Simulation summary

1. intermetallic Pt2AuZn3(110) surface (P4/mmm), 8.0 Å film: r2SCAN+SOC (remark: doubtful) average DOS within approximately ±0.2 eV of the Fermi level 0.355 states/eV per atom
2. intermetallic TiNbFe4(10-10) surface (P-3m1), 8.1 Å film: PBEsol average DOS within approximately ±0.2 eV of the Fermi level 1.425 states/eV per atom, electron spin polarization in an energy window around EF -12.72 %, largest atomic spin magnetic moment 2.085 Bohr magnetons